With r2SCAN with the gap of HSE06, with independent particles, we obtain for Al4Si4C7 (P-3m1) an Im(ñ) of the film at 532 nm of 0.00 and a Re(ñ) of the film at 532 nm of 2.70.

With r2SCAN with the gap of HSE06, with independent particles, we obtain for 4H-SiC (P63mc) an Im(ñ) of the film at 532 nm of 0.00 and a Re(ñ) of the film at 532 nm of 2.58.

With r2SCAN with the gap of HSE06, with independent particles, we obtain for Pb3Ti4SnW4O24 (P1) an Im(ñ) of the film at 532 nm of 0.00 and a Re(ñ) of the film at 532 nm of 2.65.

With r2SCAN with the gap of HSE06, with independent particles, we obtain for SrHg3Ti4O12 (Im-3) an Im(ñ) of the film at 532 nm of 0.00 and a Re(ñ) of the film at 532 nm of 2.71.

Calculations on TiNbO3N (P21) with r2SCAN with the gap of HSE06, with independent particles yield an Im(ñ) of the film at 532 nm of 0.00 and a Re(ñ) of the film at 532 nm of 2.87.

With r2SCAN with the gap of HSE06, with independent particles, we obtain for the tungsten nitride WN2 (Fd-3m) an Im(ñ) of the film at 532 nm of 1.06 and a Re(ñ) of the film at 532 nm of 3.73.

With r2SCAN with the gap of HSE06, with independent particles, we obtain for Au3TiTa3O11 (R-3c) an Im(ñ) of the film at 532 nm of 0.22 and a Re(ñ) of the film at 532 nm of 3.04.

With r2SCAN with the gap of HSE06, with independent particles, we obtain for TiTaNbO4N2 (P-1) an Im(ñ) of the film at 532 nm of 0.00 and a Re(ñ) of the film at 532 nm of 2.88.

Calculations on the beryllium telluride BeTe (F-43m) with r2SCAN with the gap of HSE06, with independent particles yield an Im(ñ) of the film at 532 nm of 0.00 and a Re(ñ) of the film at 532 nm of 2.76.

With r2SCAN with the gap of HSE06, with independent particles, we obtain for spinel CdAl2S4 (Fd-3m) an Im(ñ) of the film at 532 nm of 0.00 and a Re(ñ) of the film at 532 nm of 2.50.

Calculations on La2TiTaO3N3 (Pc) with r2SCAN with the gap of HSE06, with independent particles yield an Im(ñ) of the film at 532 nm of 0.00 and a Re(ñ) of the film at 532 nm of 3.03.

With r2SCAN with the gap of HSE06, with independent particles, we obtain for BaCa2Te3 (P-3m1) an Im(ñ) of the film at 532 nm of 0.00 and a Re(ñ) of the film at 532 nm of 2.64.